Simulation summary

PtWZr6 (I4/mmm), at 3 GPa
functional: DFT-HSE06
lowest zone-center optical phonon frequency (negative if imaginary): 108.6 cm⁻¹

Bi2LaMgNi2 (P-3m1)
functional: SevenNet-0 (machine-learned potential)
remark: doubtful: it relaxed to a cell whose proportions differ from the given one's by over 8%
isotropic shear modulus μ (Hill approximation): 20.45 GPa
E_VRH: 55.55 GPa
elastic stiffness constant C11: 101.5 GPa
elastic stiffness constant C12: 42.13 GPa
elastic stiffness constant C13: 55.06 GPa
elastic stiffness constant C33: 81.49 GPa

half-Heusler AsCoZr, +2.4% biaxial strain in the (001) plane
functional: PET-OMat-S (machine-learned potential)
remark: without LO-TO splitting
highest optical phonon frequency at Γ: 240 cm⁻¹

AgF6K (R-3m), at 3 GPa
functional: DFT-r2SCAN
lowest zone-center optical phonon frequency (negative if imaginary): -71.26 cm⁻¹
average electronic part of the relative permittivity: 3.080
direction-averaged n(0): 1.755

Al2V (Cmmm)
functional: DFT-PBEsol
remark: without LO-TO splitting
highest optical phonon frequency at Γ: 397 cm⁻¹

Co2MnPd (P4mm)
functional: DFT-HSE06
net magnetization: 2.09 Bohr magnetons per atom

Al4GaN3Sb2 (C2)
functional: DFT (LDA)
remark: doubtful: it includes the strain energy of another functional's geometry
heat of formation: -0.62 eV per atom

CuNa2O2Rb (I4/mmm)
functional: DFT-r2SCAN
lowest zone-center optical phonon frequency (negative if imaginary): 47.26 cm⁻¹
average electronic part of the relative permittivity: 3.321
direction-averaged n(0): 1.822
ne − no: 0.029

As2GaIn4P3 (R3m), +1.5% uniaxial strain along [11-20]
functional: DFT-r2SCAN
remark: without LO-TO splitting
highest optical phonon frequency at Γ: 334 cm⁻¹

NbAgRu (P63/mmc), on the lattice of NbCuAg
functional: r2SCAN-L
DOS within ~0.2 eV of EF: 1.133 states/eV per atom

Ni3PbSn2 (R32)
functional: PET-OMat-S (machine-learned potential)
B0: 100 GPa

AsBaFe2P (I4mm)
functional: DFT-HSE06
heat of formation: -0.20 eV per atom

AlGa2N5Sc2 (R3m), at 9 GPa
functional: r2SCAN+D3(BJ)-ATM
average electronic part of the relative permittivity: 7.762
direction-averaged n(0): 2.786

Zr2WV3 (R-3m)
functional: PET-OMat-S (machine-learned potential)
isotropic shear modulus μ (Hill approximation): 22.90 GPa
E_VRH: 65.04 GPa
elastic stiffness constant C11: 158.7 GPa
elastic stiffness constant C12: 110.1 GPa
elastic stiffness constant C13: 123.1 GPa
elastic stiffness constant C33: 206.3 GPa

NaLi2BN2 (I4/mmm)
functional: r2SCAN+D3(BJ)
computed bandgap energy: 2.86 eV

CSSc2 (R-3m)
functional: DFT-r2SCAN
computed bandgap energy: 0.00 eV

AlC2Nb4Sn (P-6m2)
functional: DFT (LDA)
DOS within ~0.2 eV of EF: 0.431 states/eV per atom

Ge4S2SeTe (P4mm)
functional: DFT-PBEsol
computed direct band gap: 0.434 eV

ordered Hf1.5Ti0.5Rh (P4mm)
functional: DFT-HSE06
cell volume per atom: 17.8 A^3/atom

ZnSe (I4/m)
functional: AM05
remark: doubtful: it includes the strain energy of another functional's geometry
heat of formation: -0.55 eV per atom
experiment: ZnSe (F-43m): formation enthalpy -163.2 kJ/mol, or -0.8457 eV/atom (298 K)

O2V (P63mc)
functional: PBEsol+DMFT
max. long-lived d moment (PM state): 0.778 μ_B
largest instantaneous d-shell moment m_inst: 1.578 μ_B
mass enhancement m*/m: 2.212

Ge5P6Pb (Cm)
functional: HSE06+D3(BJ)
computed bandgap energy: 0.00 eV

Ca2HfS4 (I4/mmm)
functional: AM05
remark: without LO-TO splitting
highest optical phonon frequency at Γ: 406 cm⁻¹

AuCsO8Se2 (P-1)
functional: PBE0
computed direct band gap: 4.603 eV

Zn3Sn (R-3m)
functional: DFT-PBEsol
bulk resistivity × MFP, directional mean: 8.042 10⁻¹⁶ Ω m²
in-plane ρ0 × λ (⊥ c): 6.919 10⁻¹⁶ Ω m²
product of resistivity and electron mean free path along the c direction: 11.91 10⁻¹⁶ Ω m²
Poisson's ratio νH in the Hill approximation: 0.375
longitudinal wave speed cL in a polycrystal: 3.507 km s⁻¹
polycrystalline shear wave velocity: 1.569 km s⁻¹

FRbS2Sn (P21/m)
functional: evGW0@r2SCAN
computed direct band gap: 3.904 eV

O6SiSnZn2 (R3)
functional: SevenNet-l3i5+D3(BJ) (machine-learned potential)
cell volume per atom: 10.0 A^3/atom

Cu2NiP4PtSr4 (Imm2), -2% biaxial strain in the (001) plane
functional: r2SCAN+SOC
cell volume per atom: 20.2 A^3/atom

InRh2Ta2 (I4/mmm)
functional: DFT-PBEsol
DOS within ~0.2 eV of EF: 0.780 states/eV per atom
isotropic shear modulus μ (Hill approximation): 41.54 GPa
E_VRH: 115.9 GPa
elastic stiffness constant C11: 225.2 GPa
elastic stiffness constant C12: 194.0 GPa
elastic stiffness constant C13: 172.1 GPa

ZrSe3 (P21/m), -3% biaxial strain in the (001) plane
functional: HSE03+SOC
computed direct band gap: 0.656 eV

Ca4Mg2SSe5 (C2/m)
functional: DFT (LDA)
cell volume per atom: 22.8 A^3/atom

AgAsCuO4 (I-4)
functional: DFT-HSE06
remark: doubtful: it relaxed to a cell whose proportions differ from the given one's by over 8%; without LO-TO splitting
highest optical phonon frequency at Γ: 835 cm⁻¹